{"compound": "Ti3Te5Se", "space_group": "P31m", "method": "LDA", "remark": "doubtful: it includes the strain energy of another functional's geometry", "energy of mixing from TiTe2 and TiSe2 in the P-3m1 structure [meV/atom]": 4.281}
{"compound": "trigonal Ti3TeSe5", "space_group": "P31m, trigonal", "method": "RPA@r²SCAN", "energy of mixing from TiTe2 and TiSe2 in the P-3m1 structure [meV/atom]": 7.862}